transition-state theory on r²SCAN+rVV10 run on amorphous carbon-doped silicon oxide (SiCOH) with a methyl/Si molar ratio of one third (represented by Si₃₀C₁₀O₅₅H₃₀), reaction Si-O + HCl → Si-Cl + H-O of one molecule with one Si-O bond, scissile bond of 1.65 Å chosen to give a low-energy transition structure, attacked Si center bearing 3 O and 1 C, departing O 2-fold coordinated by Si with a bond angle of 122° (remark: not checked against measurements; the glass is a bond-switching model; rough, as the saddle's unstable mode wasn't resolved; no tunnelling or back reaction) finished: log10 of the frequency factor in s⁻¹ at 900 °C, zero-point term included = 11.1
transition-state theory on r²SCAN+rVV10 run on P2O5-SiO2 glass with an atomic ratio Si:P of 8:1 (model composition Si₃₂P₄O₇₄), reaction Si-O + HF → Si-F + H-O of one molecule with one Si-O bond, single typical site: bond length 1.62 Å, Si under attack with 4 O neighbors, departing O with 2 Si neighbors and a bond angle of 148° (remark: not checked against measurements; the glass is a bond-switching model; no tunnelling or back reaction) finished: log10 of the frequency factor in s⁻¹ at 25 °C, zero-point term included = 13.4, decadic logarithm of the rate coefficient in s⁻¹ for a molecule in the site neighbouring the bond at 400 °C = 2.3, log10 of the number of reactions per bond per second at 400 °C when equilibrated with the gas at 1 bar = -2.7, log10 of the frequency factor in s⁻¹ at 400 °C, zero-point term included = 12.8, decadic logarithm of the rate coefficient in s⁻¹ for a molecule in the site neighbouring the bond at 900 °C = 6.6, log10 of the number of reactions per bond per second at 900 °C when equilibrated with the gas at 1 bar = 0.8